DFT results

Crystal  Symmetry  Case  Functional  Remark  Result
V2S3  P-1  Cl substituting for S (site 2 of 3), 1 in 18  PBEsol  -  lattice parameter a 5.576 Å; unit cell dimension b 5.613 Å; cell parameter along the c axis 6.528 Å; mean dopant-site bond length (CN = 4) 2.526 Å; per-atom volume change ΔV/V0 0.922 %
EuZn2Sn2  P4/nmm  (100) surface, 6.8 Å film  r2SCAN  -  spin polarization P close to the Fermi level 50.99 %; largest local spin magnetic moment μ_spin 6.975 Bohr magnetons
Ba3SSe2  P-3m1, trigonal  N substitutional on S, 1 in 4  LDA  doubtful: it includes the strain energy of another functional's geometry  energy of substitution 4.70 eV
ScAuGa  P-6m2  Si substituting for Ga, 1 in 12  PET-OMAD-S (machine-learned potential)  -  energy of substitution -0.17 eV
Zn4HgS3Se2  Imm2, orthorhombic  -  Stillinger-Weber (force field)  -  average volume per atom 22.1 Å³/atom
NbRh3  Pm-3m  Pd substituting for Nb, 25% Pd  PBEsol+DMFT  -  largest lasting magnetic moment of any d shell in the paramagnetic regime 0.083 Bohr magnetons; largest unscreened (instantaneous) d-shell local moment 1.704 Bohr magnetons
NiAgZn4  C2/m  -  r2SCAN  -  lattice parameter a 9.306 Å; unit cell dimension b 2.904 Å; cell parameter along the c axis 6.492 Å; density ρ 8.650 g/cm³; avg. NN distance rNN 2.516 Å; β (conventional cell) 110.5 °
NaHgSe  C2/m  -  HSE06  -  calculated width of the largest electronic gap close to EF 2.269 eV; calculated HOMO-LUMO energy gap ΔEHL 2.269 eV